formula	space group	method	computed band gap Eg [eV]	experimental value
orthorhombic-I ZrO2	Pbca	HSE06 hybrid DFT	5.4	ZrO2 (phase not stated): band gap = 5.8 eV (gate oxide)